Simulation summary

We ran HSE06 on the O self-interstitial in Ge(TeO3)2 (space group P2_1/c) (remark: further charges may be stable) and found that its (+1/0) charge transition level above the VBM is 1.20 eV, its (+1/0) charge transition level below the CBM is 4.18 eV, its (0/-2) charge transition level above the VBM is 3.28 eV and its (0/-2) charge transition level below the CBM is 2.10 eV. When O vacancy in Ca2PdO4 (space group Pbam) (site 4g at 0.21 0.05 0, in equilibrium with the phases into which the crystal would decompose) is calculated with r2SCAN with HSE06 band edges (remark: further charges may be stable), the midgap formation energy is 2.00 eV. We ran r2SCAN with HSE06 band edges on Mo on V's site in scheelite-type LuVO4 (space group I41/a) (remark: further charges may be stable; Its formation energy is below zero at every Fermi level, so either the crystal takes up this defect in bulk, or a competing phase that would limit it isn't listed) and found that its luminescence band width at 300 K for capture of a hole by the defect with charge 0 is 0.64 eV. When the Se self-interstitial in Mg2TeSe (space group I-42d) (in the growth that favours it most) is calculated with r2SCAN+rVV10 with HSE06 band edges (remark: further charges may be stable), the formation energy in the +2 charge state with the Fermi level at the valence band maximum is 1.57 eV, the formation energy in the +1 charge state with the Fermi level at the valence band maximum is 1.54 eV, the formation energy in the 0 charge state with the Fermi level at the valence band maximum is 2.14 eV and the formation energy in the -2 charge state with the Fermi level at the valence band maximum is 7.27 eV. We ran r2SCAN on a (211)-oriented surface of YNi4As2 (yttrium nickel arsenide) (space group P4_2/mnm) (outermost layer Ni, subsurface NiAs) and found that its isotropic part of the surface stress tensor (positive for tension) is 1.5 N/m. When NiSbSe4 (space group P2/m) is calculated with r2SCAN+rVV10, the energy per unit area required to peel a layer from the bulk is 21.2 meV Å⁻², the energy of exfoliation is 82 meV/atom, the monolayer density of states at the Fermi level is 0.21 per eV per atom, the single-layer band overlap is 0.05 eV and the work function of the layer is 5.34 eV. When a (001)-oriented surface of Y4Mg2C (yttrium magnesium carbide) (space group Cmmm) (outermost layer YMg2, subsurface Y3C) is calculated with r2SCAN, the work function is 2.88 eV. When a kagome-staircase nickel orthovanadate(010) slab (outermost layer a half layer of O, subsurface NiVO2) is calculated with r2SCAN+U, the occupied surface-state energy relative to the VBM is 0.18 eV, the E_CBM − E_SS (lowest unoccupied surface state) is 0.24 eV and the isotropic part of the surface stress tensor (positive for tension) is -0.1 N/m. We ran r2SCAN+U on an alpha-SrCr2O4(201) slab (outermost layer Sr (out of SrO8), subsurface 8 O (out of SrO8) and Sr2Cr8) and found that its Δz of surface Sr (positive away from the slab center) is -0.03 Å. When a MgAgAs-type TiPtGe(111) slab (outermost layer Ge, subsurface Pt, from the bulk band edges) is calculated with HSE06, the conduction band minimum below the vacuum level is 3.59 eV. We ran r2SCAN with HSE06 band edges on Li on Ca's site in CaTiSiO5 (space group C2/c) and found that its unpaired electron count at charge +2 is 1, its unpaired electron count at charge +1 is 0.00, its unpaired electron count at charge 0 is 1 and its unpaired electron count at charge -1 is 0.00. We ran r2SCAN on a (10-10)-oriented surface of ErCuGe (erbium copper germanide) (space group P6_3mc) (outermost layer a half layer of Er, subsurface CuGe) and found that its isotropic part of the surface stress tensor (positive for tension) is -0.6 N/m. When the O–vacancy pair moving on the C sublattice in 3C-silicon carbide (charge state +2) is calculated with RPA+ on r2SCAN's orbitals (remark: this method missed its lab check), the activation energy for 3D migration is 5.08 eV. We ran HSE06 on a Sn atom occupying an In lattice site in delafossite silver indium oxide (space group R-3m) and found that its (+1/0) charge transition level above the VBM is 1.56 eV and its (+1/0) charge transition level below the CBM is 0.06 eV. We ran r2SCAN on a Cu2Ga2Se3S(11-1) slab (space group C2) (outermost layer CuGaSeS, subsurface GaSe2 and, on the other side, outermost layer Cu, subsurface GaSe2) and found that its mean specific surface energy is 0.45 J m⁻² and its mean tensile surface stress averaged over in-plane directions is 0.5 N/m. We ran r2SCAN on a (101)-oriented surface of YTiGe (yttrium titanium germanide) (space group I4/mmm) (outermost layer a half layer of Ti, subsurface Y) and found that its local moment on the titanium atoms nearest the surface is 1.27 Bohr magnetons.